{"formula": "SrCa2Sc6O12", "sg": "P-3", "xc": "DD-r2SCANH with spin-orbit coupling", "DD-r²SCANH E_g(min. direct) − E_g(fundamental) [eV]": 0.00}